With r2SCAN+rVV10, we obtain for the band of the O-H stretch of OH bonded to two Al (the lower in wavenumber of 2 such; 3 modes per cell) at the reacting site before the step Ru(dmbd)(CO)3 → Ru(dmbd)(CO)2* + CO (dmbd = 2,3-dimethylbutadiene) on hydroxylated α-Al2O3(0001), with 15.3 bridging OH per nm² (1.4 nm² cell) (remark: not checked against measurements) an infrared intensity (per cell, field normal to the surface) of 23 km/mol.

Calculations on the band of the rock of CH3 bonded to Si (mixed with the antisymmetric Si-C stretch of CH3 bonded to Si; the 2nd highest in wavenumber of 3 such; 2 modes per cell) at the reacting site after the step O-H* + SiMe3(NMe2) → O-SiMe3* + HNMe2 on α-quartz SiO₂(10-10), vicinal silanol density 7.6 nm⁻² (1.3 nm² cell) with DFT (PBEsol) (remark: not checked against measurements; the product may have lower forms) yield an infrared intensity (per cell, field normal to the surface) of 0.6 km/mol.

With r2SCAN+rVV10, we obtain for the band of the skeletal bend at C bonded to two C, O and Ru (the 4th highest in wavenumber of 4 such; one mode per cell) at the reacting site after the step Cu(acac)2 → Cu(acac)* + acac* on uncovered (0001) face of ruthenium (1.0 nm² cell) (remark: not checked against measurements; the product may have lower forms) an infrared intensity (per cell, field normal to the surface) of 0.2 km/mol.

With rev-vdW-DF2, we obtain for the band of the Si-H stretch of SiH bonded to Ge and two Si (one mode per cell) at the reacting site after the step SiH2* → SiH* + H* (bridging neighbouring atoms of two dimers in one row (Ge and Ge)) on otherwise bare Si(001)-2×1 (2.4 nm² cell) (remark: not checked against measurements; the product may have lower forms) an infrared intensity (per cell, field normal to the surface) of 11 km/mol.